Crystal & Symmetry & System & Theory & Specific surface energy [J/m^2] \\
\hline
Sr3Cu2Sc2O5S2 & I4/mmm & (101) surface & r²SCAN & 0.90 \\